DFT results

At the r2SCAN level, monoclinic BaCO3 [P21/m] (remark: doubtful) shows a cell parameter along the c axis of 6.880 Å.